ordered Ga₁.₅Al₁.₅P₂N (P3m1, #156) (biaxially strained by -1.2% in the (112̄0) plane) was studied in PBE0, where its calculated E_g (direct) equals 1.383 eV, its strain energy equals 3.840 meV per atom and its average of the two in-plane principal stresses (tension taken as positive) equals -2.920 GPa.